Calculated properties

crystal	space group	case	functional	remark	result
B2 PdCu	-	Mg replacing Pd, 1-in-16 replacement	PBEsol	-	density of states N(E) averaged over approximately E$_{F}$ ± 0.4 eV 0.671 states/eV per atom
Ga$_{3}$Al$_{3}$N$_{4}$P$_{2}$	P$\bar{4}$m2, #115	-	r²SCAN	-	computed largest gap near E$_{F}$ 0.790 eV; computed electronic gap between occupied and empty levels 0.790 eV
intermetallic BaSr$_{4}$Zn	P4/mmm, #123	-	LDA	-	density of states N(E) averaged over approximately E$_{F}$ ± 0.2 eV 1.032 states/eV per atom; elastic stiffness constant C$_{11}$ 46.78 GPa; elastic stiffness constant C$_{12}$ 6.99 GPa; elastic stiffness constant C$_{13}$ 18.84 GPa; elastic stiffness constant C$_{33}$ 28.32 GPa; elastic stiffness constant C$_{44}$ 16.27 GPa
L12 TiRh$_{3}$	-	Cu replacing Rh, 1-in-24 replacement	MACE-MPA-0 (machine-learned potential)	-	substitutional energy 0.30 eV
barium phosphide Ba$_{5}$P$_{3}$	P6$_{3}$/mcm, #193	-	PBEsol	-	heat of formation -0.94 eV atom⁻¹
intermetallic Ni$_{2}$AgAl$_{3}$	P4/mmm, #123	(110) surface plane, film thickness 4.1 Å	PBEsol	-	surface energy σ 1.53 J/m²
titanium niobium aluminum carbide Ti$_{5}$NbAl$_{2}$C$_{4}$	P3m1, #156	neutral vacant Nb site, 48-atom supercell, referenced to the pure elements	r2SCAN+SOC	doubtful: it includes the strain energy of another functional's geometry	formation energy 4.86 eV
intermetallic Ta$_{2}$V$_{3}$Mo	R$\bar{3}$m, #166	Zr replacing vanadium, 1-in-12 replacement	rMS-RPBEl	doubtful: it includes the strain energy of another functional's geometry	substitutional energy 1.70 eV
La4Ag2O	I4/mmm	-	PBEsol	-	B$_{0}$ 65 GPa
intermetallic WPd$_{4}$	I4/m, #87	(001) surface plane, film thickness 9.6 Å	WC	-	WF 4.84 eV
niobium nickel indium carbide Nb$_{4}$NiInC$_{2}$	P$\bar{6}$m2, #187	(11$\bar{2}$0) surface plane, film thickness 7.8 Å	HISS	-	computed band gap 0.00 eV
yttrium scandium indium nitride YSc$_{2}$InN$_{4}$	Imma, #74	(110) surface plane, film thickness 4.6 Å	HSE06	-	electron affinity (EA) 2.02 eV
intermetallic Pd$_{2}$AuZn	P4/mmm, #123	neutral Au-on-Zn antisite defect, 32-atom supercell, referenced to the pure elements	r²SCAN	-	formation energy 1.28 eV
Sr3NiAu	C2/m	-	r²SCAN	-	density of states N(E) averaged over approximately E$_{F}$ ± 0.2 eV 0.871 states/eV per atom
yttrium iridium silicide Y$_{2}$Ir$_{3}$Si$_{5}$	C2/c, #15	-	r²SCAN	-	density of states N(E) averaged over approximately E$_{F}$ ± 0.4 eV 0.336 states/eV per atom
magnesium rhodium platinum boride MgRh$_{2}$PtB	P4/mmm, #123	P replacing B, 1-in-8 replacement	HSE12s	-	density of states N(E) averaged over approximately E$_{F}$ ± 0.4 eV 0.443 states/eV per atom